First-principles data

Calculations on CsCuSe (P6_3/mmc) (using the TlCuSe cell parameters) with GW (G₀W₀@HSE06) yield a theoretical electronic band gap of 1.83 eV.

With WC+SOC, we obtain for RuRh2In3 (I4/mmm) (biaxial ε∥ = +2.25%, (001) plane) a theoretical electronic band gap of 0.00 eV.

With r²SCAN+D3(BJ), we obtain for C8H8N4O2 (P2_1/c) (under 1.5 GPa) a theoretical electronic band gap of 4.56 eV.

With BLYP, we obtain for Co2Cu7 (P-31m) a theoretical electronic band gap of 0.00 eV.